Calculations on Na2YScS4 (P2/m) with r2SCAN yield an electron band mass of 0.78 m0.
Calculations on orthorhombic PaSrNaO<sub>4</sub> (Imma) with r2SCAN yield an electron band mass of 7.70 m0.